First-principles data

Q: What does RPBE//r2SCAN+rVV10 give for the reaction SiH3* + H* → SiH2* + H2(g) (elimination from an adsorbed fragment; the group's H leaves with the other site's H) at the two atoms of one dimer (Ge-SiH3 and Ge-H) on H-terminated Ge(001)-(2×1) except at the reaction site (2.56 nm² supercell) (remark: not checked against measurements; a spin crossing wasn't calculated; the path's product lies well above the lowest)?
A: The reverse activation energy from the adsorbed products is 0.07 eV.

Q: What does DFT-r2SCAN give for H at an interstitial site in amorphous In-Ga oxide (In:Ga = 1:1 at. ratio) (charge: -1, H–In bonds: 1.89 Å and 1.96 Å, nearest O to H: 2.55 Å) (remark: a learned potential made the glass; this method's wavenumbers just missed their lab check)?
A: The highest harmonic vibrational frequency of H is 1475 1/cm and the Bader charge of H is -0.47 e.